We ran B2GP-PLYP-D3(BJ)//ωB97X-D3(BJ) on the gas-phase dissociation FeCpCl → FeCl + Cp (remark: not checked against measurements; a ground state's spin is unsure) and found that its bond dissociation energy at 0 K is 3.78 eV.

When SiH2Cl2/hydroxylated bixbyite In2O3(111), bridging OH density 3.4 nm⁻² (undissociated, 0.56 molecules/nm²) is calculated with RPBE-D3//r2SCAN+rVV10 (remark: not checked against measurements; a bond of the surface opens), the adsorption energy (negative if bound) is -1.28 eV.

We ran r2SCAN + T-matrix and Boltzmann transport on a Mo dopant on an Al site in α-alumina (space group R-3c) (+3 charge state, excluding phonon scattering by free carriers, isotropic average) (remark: this method missed its lab check on dopants that give free carriers; the defect's scattering is probably a little low; may not be converged in the phonon mesh) and found that its threshold defect concentration (lowering the lattice thermal conductivity at 300 K by 10%) is 1.6e+19 cm⁻³ and its threshold defect concentration (lowering the lattice thermal conductivity at 300 K by 50%) is 2.6e+20 cm⁻³.

When the reaction O-H* + B2H6 → O-B2H5* + H2 on SiO2 (amorphous, dried, strained exposed Si, 1.4 free OH/nm²) (surface cell area 1.45 nm², p = 10 Pa) is calculated with transition-state theory on HSE06-D3(BJ)//r2SCAN+rVV10 (remark: r2SCAN+rVV10 missed its lab check on sticking probabilities; one patch of a glass that a learned potential made; other bonds change too; the slab has a lower form; with estimated vibrations), the log10 of the rate constant of the reaction from the adsorbed state in s⁻¹ (250 °C) is 0.2.

We ran ωB97X-D3(BJ) on gaseous H2S2⁻ (doublet, anion of: disulfane) and found that its Hirshfeld charge on each SH group is -0.50 e and its Hirshfeld spin population on each SH group is 0.50.

We ran HSE06 on r2SCAN+rVV10 geometries on a free-standing Hf0.5Zr0.5O2 slab (parent phase: polar orthorhombic Pca21, orientation: (100), cation layers: 6) (P ∥ c, alternating Hf/Zr planes, 2 H2O(ads)/26 Å² on each face) (remark: not checked against measurements; sensitive to the arrangement of H; the k-mesh can miss a band edge) and found that its electron affinity (from the bulk band edge, polarization's positive face) is 1.19 eV and its electron affinity (from the bulk band edge, polarization's negative face) is 1.13 eV.

When the reaction [C4H9S]* + Hf(NMe2)4 → NMe2* + [C4H9S]Hf(NMe2)3 (Hf(NMe2)4 = tetrakis(dimethylamido)hafnium) at a full inhibitor layer of butanethiol (bound by BuSH → C4H9S* + ½ H2; 5.6 per nm²), less one molecule per cell, on clean TiN (100) facet (supercell area of 1.78 nm²) is calculated with rev-vdW-DF2//r2SCAN+rVV10 (remark: not checked against measurements; from a constrained structure, not a true saddle; the reference layer relaxed to a lower form), the transition-state energy (relative to the separated reactants) is 3.11 eV.

We ran rev-vdW-DF2//r2SCAN+rVV10 on the reaction CH3* → CH3(g) (desorption of a radical) at a surface C atom on otherwise H-terminated diamond (111) surface (co-adsorbed H on an adjacent C, slab supercell with 0.88 nm² surface area per side) (remark: not checked against measurements) and found that its desorption energy is 3.67 eV.

When ZrO2 (polar orthorhombic Pca2₁) doped with Y on 6.25% of the cation sublattice and charge-balanced by vacancies on 1.56% of O sites (coherent with the (111) plane of the polar phase at -3% biaxial strain, in its own most stable orientation, one SQS supercell (Zr30Y2O63)) is calculated with r2SCAN+rVV10 (remark: not checked against measurements), the shortest edge of the pseudocubic cell is 5.040 Å, the middle edge of the pseudocubic cell is 5.073 Å and the longest edge of the pseudocubic cell is 5.208 Å.

We ran ωB97M-V/C-PCM//B3LYP-D4 with no outer waters and a literature proton hydration energy on the aqueous deprotonation reaction [VO2(H2O)4]⁺ → [VO(OH)3] + H⁺ + 2 H2O (remark: the same calculation in ωB97M-V/SMD missed its lab check) and found that its pKa at 25 °C is -13.6.

We ran HSE06 hybrid DFT on an Al–C defect pair (Al_{Si}–C_{i}) in 4H-silicon carbide (4H polytype, charge 0, spin 1/2, on the quasi-cubic site of Si, about Cs symmetry, nucleus: C with 1 C at 1.28 Å, 2 Si at 1.80 to 1.98 Å and 1 Al at 2.17 Å, part of the defect and with the most spin, mean of 2 alike) and found that its principal ¹³C hyperfine value (smallest in size) is 60.5 MHz, its principal ¹³C hyperfine value (middle in size) is 61.3 MHz, its principal ¹³C hyperfine value (largest in size) is 147 MHz and its core-polarization part of the isotropic ¹³C hyperfine coupling is -29.0 MHz.

We ran r2SCAN with semicore states on an In atom (bonded to 6 O at 2.08 to 2.37 Å) in In-Ga-Zn oxide (amorphous, 2:1:2 metal atomic ratio) (defect-free quenched configuration #3) (remark: such values missed their lab check, which had only other elements; a learned potential made the glass; the sign means little, as η is near 1) and found that its quadrupole coupling C_Q of ¹¹⁵In is 306 MHz.

When the BO dissociation step (BO* → B* + O*) on PtSi(011) with Si termination in the b < a < c setting is calculated with r2SCAN+rVV10//rev-vdW-DF2 (remark: not checked against measurements; the surface itself rearranges), the reaction energy (each species adsorbed separately) is 1.47 eV.

We ran HSE06 on r2SCAN geometries on an O atom (bonded to 1 In, 1 Ga and 1 Zn; 3.20 Å from the defect) at interstitial H (charge -1; as H on metal; nearest metals Zn at 1.7 Å, In at 1.9 Å, Zn at 2.9 Å, In at 2.9 Å and In at 3.4 Å) in low-density amorphous InGaZnO4 (5.53 g/cm³) (remark: such values missed their lab check; a learned potential made the glass; usually not the lowest form at this charge) and found that its quadrupole coupling C_Q of ¹⁷O is 5.51 MHz.

When the gas-phase reaction Se(NEtMe)2 → SeH(NEtMe) + MeN=CHMe is calculated with transition-state theory on CCSD(T)//PBE0-D3(BJ) (remark: not checked against measurements), the log10 of the high-pressure rate constant in s⁻¹ (200 °C) is -6.7, the log10 of the high-pressure rate constant in s⁻¹ (300 °C) is -3.1 and the log10 of the high-pressure rate constant in s⁻¹ (400 °C) is -0.6.

When S on the W sublattice in 2D Janus WSSe (2H, free-standing monolayer) is calculated with r2SCAN+rVV10 (remark: such values missed their lab check), the transition level above valence band (+1/0) is 0.04 eV, the transition level below conduction band (+1/0) is 1.81 eV, the transition level relative to the vacuum level (+1/0) is -5.63 eV, the transition level above valence band (0/-1) is 1.34 eV, the transition level below conduction band (0/-1) is 0.51 eV and the transition level relative to the vacuum level (0/-1) is -4.33 eV.

We ran rev-vdW-DF2 on CHNH on the (0001) surface of ruthenium and found that its net Bader charge on the adsorbate is -0.48 e, its work function change on adsorption (one adsorbate per 1.02 nm²) is -0.58 eV and its highest harmonic wavenumber of the adsorbate is 3341 cm-1.

When the dissociative attachment process e + SeO2Br2 → Br + SeO2Br⁻ in the gas phase is calculated with ωB97M-V//ωB97X-D3(BJ) (remark: not checked against measurements), the thermochemical threshold energy at 0 K is -3.13 eV.

When the reaction C4H10O3P* + H2O → BuPO3H2 + OH* at a full inhibitor layer of butylphosphonic acid (bound by BuPO3H2 + OH* → PC4H10O3* + H2O; 4.5 per nm²) on hydroxylated monoclinic ZrO2(-111), with 4.5 bridging OH per nm² (1.33 nm² cell) is calculated with optB88-vdW//r2SCAN+rVV10 (remark: r2SCAN+rVV10 missed its lab check on layers' densities and losses; other bonds change too; the reference surface relaxed to a lower form), the reaction energy (from the separated reactants to the separated products) is 1.95 eV and the desorption energy of the gaseous product is 1.62 eV.

We ran ωB97X-D3(BJ) on gaseous NbI (name: niobium monoiodide) and found that its Nb-I distance is 2.616 Å.

When the bound vacancy–hydrogen pair in platinum (space group Fm-3m) (H coordinated by 3 Pt) is calculated with r2SCAN meta-GGA (remark: run without spin, though r2SCAN would give the crystal moments), the shortest H-Pt distance is 1.81 Å and the distance of H from the nearest ideal Pt site (a vacated one) is 1.43 Å.

When C2H4 adsorbed on OH-terminated amorphous HfO2 (6.7 OH nm⁻²) (undissociated, 0.84 molecules/nm²) is calculated with r2SCAN+rVV10 (remark: one small patch, and a learned potential made the glass), the shortest bond from adsorbate C to surface Hf is 3.15 Å, the largest change in C-C bond length on adsorption is 0.006 Å and the largest change in C-H bond length on adsorption is 0.002 Å.

When [Mn(NH3)4(H2O)2]²⁺ in aqueous solution (oct., spin mult. 6) is calculated with ωB97M-V/SMD//B3LYP-D4 with no outer waters, the intrinsic atomic orbital charge on Mn is 1.42 e, the mean intrinsic atomic orbital charge per ammonia ligand is 0.11 e, the mean intrinsic atomic orbital charge per water ligand is 0.07 e, the intrinsic atomic orbital charge on the most positive H is 0.427 e and the spin population on Mn is 4.81.

We ran r2SCAN meta-GGA on an In atom (neighbours O at 2.11, 2.19, 2.19, 2.25, 2.30 and 2.44 Å; nearest metal In at 3.38 Å; 4.67 Å from the defect) at an O vacancy (charge +1; the missing O was bonded to 3 In; nearest metals In at 2.0 Å, In at 2.0 Å, In at 2.3 Å, Zn at 3.4 Å and Zn at 3.5 Å) in non-crystalline In-Zn oxide of metal composition In:Zn = 5:1 (remark: a learned potential made the glass; it may ionize in a larger cell; this form is never the stable one in HSE06) and found that its net s spin on the atom (in its PAW sphere) is 0.004 electrons, its net p spin on the atom (in its PAW sphere) is 0.001 electrons and its net d spin on the atom (in its PAW sphere) is 0.000 electrons.